Q: What does r2SCAN+rVV10 give for Li2Ca2N (R-3m)?
A: The bulk elastic modulus is 20 GPa.

Task: estimate the r2SCAN meta-GGA result for Ca₄GaSe₃ (Cmcm).
Answer: density ρ 3.70 g/cm3, energy above the lowest-energy combination of other phases 17 meV/atom, atomisation energy per atom 4.20 eV atom⁻¹ and density of states at the Fermi level 0.11 per eV per atom

Q: What does optB86b-vdW give for Pd₂Pb₄Bi₅ (I4/mmm)?
A: The density ρ is 11.44 g/cm3, the energy above the lowest-energy combination of other phases is 28 meV/atom and the density of states at the Fermi level is 0.45 per eV per atom.

Task: estimate the r2SCAN meta-GGA result for LuMo5ReSe2S6 (P1).
Answer: bulk elastic modulus 88 GPa

Q: What does HSE06 hybrid DFT give for MgZnBe₂S₄ (I-4)?
A: The net magnetization is 0.00 Bohr magnetons per atom.

Task: estimate the r2SCAN meta-GGA result for K10Ge(PO4)4 (P1).
Answer: net magnetization 0.00 Bohr magnetons per atom

Task: estimate the r2SCAN+rVV10 result for the (01-11) surface plane of Au₂Al₃ (P-3m1).
Answer: work function Φ 4.41 eV

Task: estimate the HSE06 hybrid DFT result for HfZrS6 (Pm).
Answer: smallest HSE06 direct gap between the first and second conduction bands near the band edge (up to 5 eV) 0.65 eV and HSE06 limited electron DOS mass 0.66 m₀

Task: estimate the r2SCAN meta-GGA result for Mg₂VO₃ (P-3m1).
Answer: net magnetization 0.00 Bohr magnetons per atom

Q: What does r2SCANh give for Sm₈Si₄O₁₄Te₅Se (I4₁/amd) (remark: 4f moments left out)?
A: The net magnetization is 0.00 Bohr magnetons per atom.

Q: What does Boltzmann equation in PET-OMat, on a structure that the potential relaxed and DFT didn't give for Cs₂W₆Br₃Cl₁₁ (R3) (temperature: 300)?
A: The Tr(κL)/3 at 300 K (BTE, ML interatomic potential) is 0.17 W/(m·K), the lattice thermal conductivity along the most conductive direction at 300 K from the Boltzmann transport equation with a machine-learned potential is 0.17 W/(m·K), the smallest eigenvalue of κ_lat (ML potential, phonon BTE, T = 300 K) is 0.16 W/(m·K), the anisotropy factor κ_lat(max)/κ_lat(min) at T = 300 K from the BTE with MLIP force constants is 1.06, the orientation-averaged phonon thermal conductivity at 300 K excluding phonon-isotope scattering (BTE with MLIP force constants) is 0.17 W/(m·K) and the average fractional linewidth Γ/ω at T = 300 K from the phonon BTE with an ML potential is 7.59 %.

Task: estimate the r2SCAN meta-GGA result for MnGe₂O₆ (P4₂/mnm) (temperature: 300, grain: 20).
Answer: four-phonon contribution to the total scattering rate of heat-carrying phonons at 300 K (BTE, r2SCAN) 2.6 % and thermal-conductivity-weighted median phonon mean free path at 300 K from r2SCAN BTE calculations 91.3 nm

Q: What does r2SCAN meta-GGA give for LaHfTaO₆ (Pna2₁)?
A: The net magnetization is 0.00 Bohr magnetons per atom.

Task: estimate the strained cells' stresses (r2SCAN+rVV10) result for Sb₂TeSe₂ (R3m) (temperature: 600, bands: hse06, carriers: electrons, doping: 19).
Answer: AMSET input longitudinal modulus 62 GPa

Task: estimate the r2SCAN meta-GGA result for the (01-14) surface of Ga2OF4 (P-3c1).
Answer: surface energy σ 0.79 J/m2

Task: estimate the a photodiode's simulation (drift-diffusion, with HSE06's gap and AMSET on r2SCAN's bands) result for HfNbN₃ (R-3) (wavelength: 355, thickness: 2000, diameter: 80, bias: 5, gap: HSE06, bands: semilocal).
Answer: PD bandwidth 1.56 GHz, photodiode quantum efficiency (QE) at 355 nm 100 %, bandwidth-efficiency product (BEP) 1.56 GHz and J_sat 1256.6 A/cm²

Task: estimate the r2SCAN meta-GGA result for Ge4MoO11 (P-1).
Answer: G 121 GPa and Young's modulus E 300 GPa

Task: estimate the r2SCAN meta-GGA result for Sr₃DyMn₂O₈ (Amm2).
Answer: density ρ 6.18 g/cm3, energy above the lowest-energy combination of other phases 26 meV/atom and density of states at the Fermi level 0.06 per eV per atom

Q: What does r2SCAN meta-GGA give for Y₂Ir₃Ge₅ (P4mm)?
A: The density ρ is 10.19 g/cm3, the energy above the lowest-energy combination of other phases is 122 meV/atom, the atomisation energy per atom is 5.56 eV atom⁻¹ and the density of states at the Fermi level is 0.38 per eV per atom.

Task: estimate the r2SCAN+rVV10, for the best-conducting or the mean polarisation result for Sr₂NdO₃ (Immm).
Answer: ħω at interband Im ε = 1 (best-conducting or mean polarization) 4.81 eV and lowest plasmon energy for the most conductive or the average polarisation 2.41 eV

Q: What does r2SCAN+U give for cubic WO₃?
A: The G is 138 GPa and the Young's modulus E is 352 GPa.

Q: What does DFT (PBEsol) give for the (10-11) surface of YCuZn4 (P-6m2)?
A: The surface energy σ is 1.54 J/m2.

Task: estimate the Boltzmann equation in r2SCAN result for NiInCr₄S₈ (F-43m) (remark: without scattering by spins).
Answer: r2SCAN Boltzmann-transport lattice thermal conductivity anisotropy (highest/lowest direction) at 300 K 1.00, smallest principal value of the lattice thermal conductivity tensor at 300 K from the Boltzmann transport equation with r²SCAN 10.96 W/(m·K) and κl,avg at T = 300 K (r²SCAN) 11.0 W/(m·K)

Q: What does Boltzmann equation in r2SCAN+U give for Pt2VO6 (C2/m) (temperature: 300, grain: 50) (remark: without scattering by spins)?
A: The Tr(κph)/3 at 300 K from the phonon Boltzmann equation at the r2SCAN+U level is 23.05 W/(m·K), the lattice thermal conductivity along the least conductive direction at 300 K (BTE, r2SCAN+U) is 15.52 W/(m·K), the lattice thermal conductivity anisotropy κ_max/κ_min at 300 K (r2SCAN+U, BTE) is 2.09 and the average κ_lat (r2SCAN+U, 300 K, grain size 50 nm) is 6.7 W/(m·K).

Q: What does r2SCAN+rVV10 give for KTe₂ (Immm)?
A: The net magnetization is 0.00 Bohr magnetons per atom.

Task: estimate the HSE06 hybrid DFT result for Ag2Ti4O9 (P-3c1).
Answer: net magnetization 0.00 Bohr magnetons per atom

Task: estimate the Boltzmann equation in PET-OMat, on a structure that the potential relaxed and DFT didn't result for NiS2O7 (P21/c) (temperature: 300).
Answer: Tr(κL)/3 at 300 K (BTE, ML interatomic potential) 1.67 W/(m·K), lattice thermal conductivity along the most conductive direction at 300 K from the Boltzmann transport equation with a machine-learned potential 2.08 W/(m·K), smallest eigenvalue of κ_lat (ML potential, phonon BTE, T = 300 K) 1.43 W/(m·K), anisotropy factor κ_lat(max)/κ_lat(min) at T = 300 K from the BTE with MLIP force constants 1.46, orientation-averaged phonon thermal conductivity at 300 K excluding phonon-isotope scattering (BTE with MLIP force constants) 1.68 W/(m·K) and average fractional linewidth Γ/ω at T = 300 K from the phonon BTE with an ML potential 3.94 %

Task: estimate the r2SCAN meta-GGA result for Ir₉Si₅ (P-3m1).
Answer: G 84 GPa and Young's modulus E 228 GPa

Q: What does r2SCAN+rVV10 give for the (110) surface plane of KNaGa₂Bi₂Sb₆ (Pmn2₁)?
A: The surface energy σ is 0.63 J/m2.

Q: What does r2SCAN meta-GGA give for beta-YSF?
A: The net magnetization is 0.00 Bohr magnetons per atom.

Task: estimate the r2SCAN meta-GGA result for HfTiNb4 (P4/mmm).
Answer: density ρ 8.92 g/cm3, energy above the lowest-energy combination of other phases 57 meV/atom, atomisation energy per atom 6.08 eV atom⁻¹ and density of states at the Fermi level 1.68 per eV per atom

Q: What does r2SCAN meta-GGA give for ZrBeGe (P63/mmc) (spin-orbit: if heavy)?
A: The phonon-limited resistivity at 300 K along the most conductive direction (r2SCAN, with any spin-orbit correction) is 16.14 uOhm cm, the resistivity along the most resistive direction divided by that along the least resistive (r²SCAN, any spin-orbit correction included) is 1.00, the r2SCAN Ziman electron-phonon resistivity at 77 K, SOC-corrected where applicable is 1.68 uOhm cm, the temperature coefficient of the phonon-limited resistivity at 300 K (r2SCAN, with any spin-orbit correction) is 0.411 % per K, the τ_Drude (300 K, r2SCAN, SOC-corrected where applicable) is 49.8 fs and the plasma frequency (r2SCAN, with any SOC correction) is 2.47 eV.